DFT results

crystal & space group & system & method & remark & result \\
\hline
quartz (silicon dioxide) & P3_221, No. 154 & complex formed by interstitial Na and O-site N (Na(i)–N(O)), charge +1, spin 1/2, about C1 symmetry, nucleus: Na with 5 O at 2.16 to 2.53 Å and 1 N at 2.43 Å, part of the defect, 2.43 Å from the atom with the most spin & r2SCAN on HSE06 geometries & - & sodium-23 electric quadrupole coupling constant eQV_zz/h -4.78 MHz; site spin magnetisation (Voronoi-cell integration) -0.002 electrons \\
periclase (magnesia) & - & Mg-site Na (Na(Mg)), charge 0, spin 1/2, about Cs symmetry, nucleus: Na with 6 O at 2.17 to 2.23 Å, part of the defect, 2.23 Å from the atom with the most spin & hybrid DFT (HSE06) & HSE06, which gave the structure, may spread the hole too far; its structure isn't quite that of the measured centre & sodium-23 electric quadrupole coupling constant eQV_zz/h 2.21 MHz; η 0.03; site spin magnetisation (Voronoi-cell integration) 0.002 electrons; integrated s spin density inside the atomic PAW sphere -0.002 electrons; net p-electron spin within the atom's projector augmented-wave sphere 0.001 electrons \\